Simulation summary

a 2-atom Pd cluster on Ru(0001), with a full layer of H in fcc hollows, lowest form found, including any reaction with the surface; RPBE (remark: the same calculation in r2SCAN+rVV10 missed its lab check; it reacts with the surface, and a lower structure may well be missing); average adatom–adatom binding energy per atom of the cluster, isolated-adatom reference (positive = attractive) 0.29 eV; per-atom atomisation energy of the adsorbed cluster into gas-phase atoms, leaving the clean slab 2.65 eV